Simulation summary

MgGaAlS4 (I-4, tetragonal) | r²SCAN (remark: signs depend on the cell's orientation) | second harmonic generation (SHG) coefficient d14 -7.87 pm/V | second harmonic generation (SHG) coefficient d31 0.11 pm/V
β-Bi2O3 | r²SCAN (remark: signs depend on the cell's orientation) | second harmonic generation (SHG) coefficient d14 -3.51 pm/V
BaZn3ScGaO7 (P63mc, hexagonal) | r²SCAN (remark: signs depend on the cell's orientation) | second harmonic generation (SHG) coefficient d33 -2.63 pm/V | second harmonic generation (SHG) coefficient d31 1.42 pm/V
Ag2MgSiTe4 (I-42m, tetragonal) | r²SCAN (remark: signs depend on the cell's orientation) | second harmonic generation (SHG) coefficient d14 -79.6 pm/V
Ba2Ge5Si3O18 (P-6, hexagonal) | r²SCAN (remark: signs depend on the cell's orientation) | second harmonic generation (SHG) coefficient d22 0.22 pm/V | second harmonic generation (SHG) coefficient d11 0.04 pm/V
BaAg2GeSe2S2 (C2) | r²SCAN (remark: signs depend on the cell's orientation) | second harmonic generation (SHG) coefficient d23 -14.2 pm/V | second harmonic generation (SHG) coefficient d16 13.9 pm/V | second harmonic generation (SHG) coefficient d22 8.29 pm/V | second harmonic generation (SHG) coefficient d14 1.50 pm/V
Hg(IO3)2 (P21) | r²SCAN (remark: signs depend on the cell's orientation) | second harmonic generation (SHG) coefficient d22 -6.10 pm/V | second harmonic generation (SHG) coefficient d23 -5.09 pm/V | second harmonic generation (SHG) coefficient d16 -4.80 pm/V | second harmonic generation (SHG) coefficient d14 -1.78 pm/V
BiGaS3 (Ama2, orthorhombic) | r²SCAN (remark: signs depend on the cell's orientation) | second harmonic generation (SHG) coefficient d32 13.7 pm/V | second harmonic generation (SHG) coefficient d31 13.6 pm/V | second harmonic generation (SHG) coefficient d33 -8.84 pm/V
ZnAl2GeN4 (I-42m, tetragonal) | r²SCAN (remark: signs depend on the cell's orientation) | second harmonic generation (SHG) coefficient d14 -2.30 pm/V
YCu2ScO2Se2 (P4mm) | r²SCAN (remark: signs depend on the cell's orientation) | second harmonic generation (SHG) coefficient d31 -25.9 pm/V | second harmonic generation (SHG) coefficient d33 -1.84 pm/V
Cu2InGaS4 (I-4, tetragonal) | r²SCAN (remark: signs depend on the cell's orientation) | second harmonic generation (SHG) coefficient d31 -21.8 pm/V | second harmonic generation (SHG) coefficient d14 -9.00 pm/V
Au2B2SeS3 (C2, monoclinic) | r²SCAN (remark: signs depend on the cell's orientation) | second harmonic generation (SHG) coefficient d16 -39.8 pm/V | second harmonic generation (SHG) coefficient d22 -30.0 pm/V | second harmonic generation (SHG) coefficient d14 15.9 pm/V | second harmonic generation (SHG) coefficient d23 6.76 pm/V
BaHgS2 (Pmc21) | r²SCAN (remark: signs depend on the cell's orientation) | second harmonic generation (SHG) coefficient d33 -21.5 pm/V | second harmonic generation (SHG) coefficient d32 -8.64 pm/V | second harmonic generation (SHG) coefficient d31 -5.51 pm/V
NaTlF4 (P3121) | r²SCAN (remark: signs depend on the cell's orientation) | second harmonic generation (SHG) coefficient d11 -0.03 pm/V
BiAlO3 (Pmc21, orthorhombic) | r²SCAN (remark: signs depend on the cell's orientation) | second harmonic generation (SHG) coefficient d32 -8.21 pm/V | second harmonic generation (SHG) coefficient d33 -5.90 pm/V | second harmonic generation (SHG) coefficient d31 0.00 pm/V
Ca2AgBiS4 (Fmm2, orthorhombic) | r²SCAN (remark: signs depend on the cell's orientation) | second harmonic generation (SHG) coefficient d31 -124 pm/V | second harmonic generation (SHG) coefficient d33 25.0 pm/V | second harmonic generation (SHG) coefficient d32 -12.0 pm/V